{"compound": "Ge on Hf's site near the interface of monoclinic HfO2(001) on amorphous SiO2", "system": "0.5 Å into monoclinic HfO₂ from interface 2, site bonded to 7 O", "method": "r2SCAN", "remark": "one site in one model; a metastable level in HSE06; includes a wider rearrangement of the stack; involves a charge at which the stack's own anions bond to each other; the same calculation in HSE06 missed its lab check", "height of the +2/+1 charge-state transition level above the valence band maximum of monoclinic HfO₂ [eV]": 0.75}